First-principles data

crystal	symmetry	theory	formation energy from the elements [eV/atom]	experimental value
TiV2C	P4/nmm	DFT-r2SCAN	-0.49	-
Na6OTe2	P-3m1	DFT-r2SCAN	-1.18	-
Ba9Ge4O	I4/m	DFT-r2SCAN	-0.92	-
KHf3Te6	P-3m1	DFT-r2SCAN	-1.02	-
Ba2SrUO6	P21/c	DFT-r2SCAN	-3.35	Ba2SrUO6 (perovskite type): formation enthalpy -3.376 eV/atom (298.15 K, solution calorimetry)
α-CaAlF5	C2/c	r²SCAN+rVV10	-4.07	-
carlfriesite (CaTe3O8)	-	DFT-r2SCAN	-1.54	-
Ag2SbTe	P-6m2	r²SCAN+rVV10	0.07	-
K2Pt3SnSe6	P-3m1	DFT-r2SCAN	-0.79	-
UMoO5	Pcca	r²SCAN+U	-2.83	-
HfZr5Si4	P4/m	DFT-r2SCAN	-0.92	-
Zr3N4	Pnma	r²SCAN+rVV10	-1.88	-
Fe2CoB2	P4/mbm	DFT-r2SCAN	-0.23	-
CuNbO3F	P-1	r²SCAN+U	-2.38	-
ZrNI	R-3m	optB86b-vdW	-1.53	-
NbAs	I41md	r²SCAN+rVV10	-0.82	-
Dy6TlSi2	P-62m	DFT-r2SCAN	-0.53	-
Y4Se7	P-42m	r²SCAN+rVV10	-1.98	-
Mn2Pt5Zn	P4/mmm	DFT-r2SCAN	-0.59	-
CdAsP	C2	r²SCAN+rVV10	-0.14	-
BiGa2S4	P4/nnc	HSEsol	-0.69	-
Mg2In2SeS4	P-3m1	r²SCAN+rVV10	-1.12	-
ThCr2Si2-type SrCo2Si2	I4/mmm	DFT-r2SCAN	-0.46	-
HP-Bi2O3	-	r²SCAN+rVV10	-1.32	Bi2O3 (monoclinic, P21/c): formation enthalpy -574 kJ/mol, or -1.19 eV/atom (298 K)